1. HP-clinoenstatite MgSiO3, C substitutional on Si (C_Si), substituted fraction x = 1/8: SevenNet-0 (machine-learned potential) ΔE_sub 5.5 eV
2. Pd2LuSi2 (I4/mmm), Cu substitutional on Pd (Cu_Pd), substituted fraction x = 1/10: r²SCAN unit cell dimension a 4.053 Å, lattice parameter c 9.965 Å, avg. dopant–NN distance (4 neighbors) 2.408 Å, change in average atomic volume -0.905 %
3. Ni2B (I4/mcm), Te substitutional on B (Te_B), substituted fraction x = 1/8: GGA-PBEsol average DOS within approximately ±0.4 eV of the Fermi level 0.612 states/eV per atom
4. VZnAgO4 (I-4): r²SCAN electron effective mass 1.49 m_0
5. Hf3SiC (Cmcm), (110) surface, 6.5 Å film: rev-vdW-DF2 work function Φ 3.6 eV
6. SrLaGa2 (P21/m), (010) surface, 10.8 Å film: HSE work function Φ 2.9 eV
7. NbZr3HfN5 (I4mm): HSE average DOS within approximately ±0.4 eV of the Fermi level 0.291 states/eV per atom
8. BiAcKCsTe4 (P2/m): r²SCAN volumetric mass density 5.434 g/cm3, mean nearest-neighbour (NN) spacing 3.372 Å, unit cell dimension a 8.249 Å, length of lattice vector b 4.760 Å, lattice parameter c 9.131 Å, ∠(a, c) of the conventional cell 107.6 degrees
9. RuCuAl4 (P4/mmm), (101) surface, 6.7 Å film: PET-OMAD-S (machine-learned potential) surface energy γ 1.1 J/m^2
10. InMn3Ti5 (Imm2): r²SCAN average DOS within approximately ±0.4 eV of the Fermi level 0.862 states/eV per atom
11. CrTi3N4 (R-3m): PET-OMat-S (machine-learned potential) lowest Γ-point phonon frequency excluding acoustic modes (imaginary reported as negative) 110.1 1/cm
12. CuTa4Te4Se4 (I-4m2), neutral Cu interstitial (Cu_i), 26-atom cell, μi = μi(pure element): HSE (remark: doubtful: it includes the strain energy of another functional's geometry) E_form 0.0 eV